crystal, case, theory, remark, result
decomposition of adsorbed Mo(CH₂CHCH₂)₄ to adsorbed Mo(CH₂CHCH₂)₃ and adsorbed CH₂CHCH₂ on the Mo(110) surface, -, harmonic transition-state theory on rev-vdW-DF2, this method missed its lab check on barriers, "lg(k_fwd/s⁻¹) at 200 °C 5.3; lg(k_fwd/s⁻¹) at 300 °C 6.6; lg(k_fwd/s⁻¹) at 400 °C 7.6; log10 of the site-normalized backward rate constant in s⁻¹ at unit coverages, 300 °C -32.1; reactive sticking coefficient at 300 °C (log10) 0.0"
the reaction Ru(CH2CHCHCH2)(PhEt)* → Ru(CH2CHCHCH2)* + PhEt* on Ru(0001) precovered with 0.6 PhEt per nm², "1.59 nm² cell, PhEt: ethylbenzene", harmonic transition-state theory on r²SCAN+rVV10//rev-vdW-DF2, "the same calculation in rev-vdW-DF2 missed its lab check on clean surfaces' barriers; may be too fast, as any rise to the separated fragments isn't counted", "lg(k_fwd/s⁻¹) at 200 °C 10.9; lg(k_fwd/s⁻¹) at 300 °C 11.3; lg(k_fwd/s⁻¹) at 400 °C 11.6; log10(sr) at 300 °C, with sr the reactive sticking coefficient without blocking by the layer 0.0"
the reaction AlBrCl* → AlBr* + Cl* on Al-terminated Al3Ti(110), -, harmonic transition-state theory on optB88-vdW//rev-vdW-DF2, the same calculation in rev-vdW-DF2 missed its lab check on barriers, "lg(k_fwd/s⁻¹) at 200 °C 8.6; lg(k_fwd/s⁻¹) at 300 °C 9.3; lg(k_fwd/s⁻¹) at 400 °C 9.8; log10 of the site-normalized backward rate constant in s⁻¹ at unit coverages, 300 °C 12.3"
the reaction HCO* → CO* + H* on Sc/Si-terminated ScSi(010) (axes c < a < b), -, harmonic transition-state theory on r²SCAN+rVV10//rev-vdW-DF2, the same calculation in rev-vdW-DF2 missed its lab check on barriers; the program warned about an electronic state, "lg(k_fwd/s⁻¹) at 200 °C 6.8; lg(k_fwd/s⁻¹) at 300 °C 8.0; lg(k_fwd/s⁻¹) at 400 °C 8.8; log10 of the site-normalized backward rate constant in s⁻¹ at unit coverages, 300 °C 7.3"
"surface reaction NHCHCHNH_ads → NHCHCHN_ads + H_ads on NiAl(110), Al/Ni termination", -, harmonic transition-state theory on rev-vdW-DF2, this method missed its lab check on barriers, "lg(k_fwd/s⁻¹) at 200 °C 5.6; lg(k_fwd/s⁻¹) at 300 °C 7.1; lg(k_fwd/s⁻¹) at 400 °C 8.2; log10 of the site-normalized backward rate constant in s⁻¹ at unit coverages, 300 °C 2.2; reactive sticking coefficient at 300 °C (log10) 0.0"
*CHCHCC(C)O → *CCHCC(C)O + *H over Ir(211), -, harmonic transition-state theory on RPBE//rev-vdW-DF2, -, "lg(k_fwd/s⁻¹) at 200 °C 4.8; lg(k_fwd/s⁻¹) at 300 °C 6.3; lg(k_fwd/s⁻¹) at 400 °C 7.3; log10 of the site-normalized backward rate constant in s⁻¹ at unit coverages, 300 °C 6.9"
"surface reaction IrCl(CO)₂_ads → Ir(CO)₂_ads + Cl_ads on IrAl(110), Al/Ir termination", -, harmonic transition-state theory on rev-vdW-DF2, this method missed its lab check on barriers, "lg(k_fwd/s⁻¹) at 200 °C 8.7; lg(k_fwd/s⁻¹) at 300 °C 9.3; lg(k_fwd/s⁻¹) at 400 °C 9.7; log10 of the site-normalized backward rate constant in s⁻¹ at unit coverages, 300 °C 5.2"
"surface reaction CH₄_ads → CH₃_ads + H_ads on NiSi(111), Ni/Si termination", -, harmonic transition-state theory on rev-vdW-DF2, this method missed its lab check on barriers, "lg(k_fwd/s⁻¹) at 200 °C -1.1; lg(k_fwd/s⁻¹) at 300 °C 0.9; lg(k_fwd/s⁻¹) at 400 °C 2.3; log10 of the site-normalized backward rate constant in s⁻¹ at unit coverages, 300 °C -5.1; reactive sticking coefficient at 300 °C (log10) -10.4"
cyclo[C(CHCH₃)CHCHCHCH]* to cyclo[C(CHCH₂)CHCHCHCH]* + H* over Ru/Si-terminated CsCl-type RuSi(110), -, harmonic transition-state theory on optB88-vdW//rev-vdW-DF2, the same calculation in rev-vdW-DF2 missed its lab check on barriers, "lg(k_fwd/s⁻¹) at 200 °C 4.2; lg(k_fwd/s⁻¹) at 300 °C 5.7; lg(k_fwd/s⁻¹) at 400 °C 6.7; log10 of the site-normalized backward rate constant in s⁻¹ at unit coverages, 300 °C 6.6; reactive sticking coefficient at 300 °C (log10) -0.1"
the reaction PH3* → PH2* + H* on Rh(111), -, harmonic transition-state theory on r²SCAN+rVV10//rev-vdW-DF2, the same calculation in rev-vdW-DF2 missed its lab check on barriers; the saddle is mainly another motion than the bond's breaking; the slab's lower magnetic state isn't used, "lg(k_fwd/s⁻¹) at 200 °C 11.4; lg(k_fwd/s⁻¹) at 300 °C 11.5; lg(k_fwd/s⁻¹) at 400 °C 11.6; log10 of the site-normalized backward rate constant in s⁻¹ at unit coverages, 300 °C 3.4; reactive sticking coefficient at 300 °C (log10) 0.0"
dissociation of adsorbed BN into adsorbed B and N on Al/Rh-terminated RhAl(110), -, harmonic transition-state theory on RPBE//rev-vdW-DF2, -, "lg(k_fwd/s⁻¹) at 200 °C -6.0; lg(k_fwd/s⁻¹) at 300 °C -2.7; lg(k_fwd/s⁻¹) at 400 °C -0.3; log10 of the site-normalized backward rate constant in s⁻¹ at unit coverages, 300 °C 6.1"
"CH₃F* → CH₃* + F* on C49 TiSi₂(021) (Si-terminated, a < c < b setting)", -, harmonic transition-state theory on RPBE//rev-vdW-DF2, -, "lg(k_fwd/s⁻¹) at 200 °C 2.2; lg(k_fwd/s⁻¹) at 300 °C 4.0; lg(k_fwd/s⁻¹) at 400 °C 5.3; log10 of the site-normalized backward rate constant in s⁻¹ at unit coverages, 300 °C -12.2; reactive sticking coefficient at 300 °C (log10) -10.6"
dissociation of adsorbed SiH₂OCH₃ into SiHOCH₃* and H* on Si-terminated NbSi₂(10-12), -, harmonic transition-state theory on r²SCAN+rVV10//rev-vdW-DF2, the same calculation in rev-vdW-DF2 missed its lab check on barriers; the surface itself rearranges, "lg(k_fwd/s⁻¹) at 200 °C 9.6; lg(k_fwd/s⁻¹) at 300 °C 10.3; lg(k_fwd/s⁻¹) at 400 °C 10.8; log10 of the site-normalized backward rate constant in s⁻¹ at unit coverages, 300 °C 6.7"
breakdown of Ti(C₆H₆)(NH₂) already adsorbed on N/Ti-terminated TiN(100) into Ti(C₆H₆)* and NH₂*, -, harmonic transition-state theory on r²SCAN+rVV10//rev-vdW-DF2, the same calculation in rev-vdW-DF2 missed its lab check on barriers, "lg(k_fwd/s⁻¹) at 200 °C -2.6; lg(k_fwd/s⁻¹) at 300 °C 0.1; lg(k_fwd/s⁻¹) at 400 °C 2.0; log10 of the site-normalized backward rate constant in s⁻¹ at unit coverages, 300 °C 11.4"
decomposition of adsorbed CH₃NH₂ to adsorbed CH₂NH₂ and adsorbed H on silicon-terminated HfSi(210) (indexed with b < c < a), -, harmonic transition-state theory on RPBE//rev-vdW-DF2, -, "lg(k_fwd/s⁻¹) at 200 °C -1.9; lg(k_fwd/s⁻¹) at 300 °C 0.6; lg(k_fwd/s⁻¹) at 400 °C 2.4; log10 of the site-normalized backward rate constant in s⁻¹ at unit coverages, 300 °C 9.4; reactive sticking coefficient at 300 °C (log10) -8.5"
the reaction CHNH* → HCN* + H* on Co/Si-terminated CoSi(100), -, harmonic transition-state theory on rev-vdW-DF2, this method missed its lab check on barriers, "lg(k_fwd/s⁻¹) at 200 °C -2.3; lg(k_fwd/s⁻¹) at 300 °C 0.4; lg(k_fwd/s⁻¹) at 400 °C 2.2; log10 of the site-normalized backward rate constant in s⁻¹ at unit coverages, 300 °C 3.5"
surface reaction CH₂N(a) → HCN(a) + H(a) on the N termination of ε-TaN(10-11), -, harmonic transition-state theory on r²SCAN+rVV10//rev-vdW-DF2, the same calculation in rev-vdW-DF2 missed its lab check on barriers, "lg(k_fwd/s⁻¹) at 200 °C 7.3; lg(k_fwd/s⁻¹) at 300 °C 8.4; lg(k_fwd/s⁻¹) at 400 °C 9.2; log10 of the site-normalized backward rate constant in s⁻¹ at unit coverages, 300 °C 0.8"